Task: estimate the DFT-r2SCAN result for Cu2AuGaSe4 in I-42m (+2% biaxial strain in the (100) plane) (remark: doubtful: the average over energy may be far from the value at the Fermi level itself, and can even change the other way).
Answer: density of states within about 0.2 eV of the Fermi level 0.602 states/eV per atom

Q: What does DFT-PBEsol give for FeMnNi3 in Cmcm (at 10 GPa) (remark: doubtful: it relaxed to a cell whose proportions differ from the given one's by over 8%)?
A: The density of states within about 0.2 eV of the Fermi level is 1.080 states/eV per atom, the spin polarisation near the Fermi level is -3.98 % and the largest spin moment on one atom is 2.493 μB.

Q: What does PBEsol+U give for GdPt3Ge in P4mm (on the lattice of ScPt3Ge)?
A: The density of states within about 0.2 eV of the Fermi level is 0.413 states/eV per atom, the spin polarisation near the Fermi level is -1.94 % and the largest spin moment on one atom is 6.898 μB.

Q: What does PBEsol+D3(BJ) give for CaAuZn2Ga in I4mm (keeping the SrAuZn2Ga lattice)?
A: The density of states within about 0.2 eV of the Fermi level is 0.467 states/eV per atom.

Q: What does rev-vdW-DF2 give for TiSi2C3 in P3m1?
A: The density of states within about 0.2 eV of the Fermi level is 0.508 states/eV per atom.

Task: estimate the WC result for HfTa5Si4 in P4/m.
Answer: density of states within about 0.2 eV of the Fermi level 0.511 states/eV per atom

Task: estimate the DFT (LDA) result for MgRh4CoGa2 in P4/mmm.
Answer: density of states within about 0.2 eV of the Fermi level 0.806 states/eV per atom, spin polarisation near the Fermi level -53.60 % and largest spin moment on one atom 1.923 μB

Q: What does DFT-PBEsol give for Y2Ir6B in Fm-3m?
A: The density of states within about 0.2 eV of the Fermi level is 0.452 states/eV per atom.